DFT results

| Formula | Space group | Method | Electron density of states mass [m_e] | Effective density of conduction states at 300 K [per cm³] | Hole mass [m_e] | Hole density of states mass [m_e] | Effective density of valence states at 300 K [per cm³] | Distance to the next valence band of its spin [eV] |
|---|---|---|---|---|---|---|---|---|
| RbF2 | I4/mmm | r²SCAN | 13 | 1.2e+21 | 12 | 22 | 2.6e+21 | 0.01 |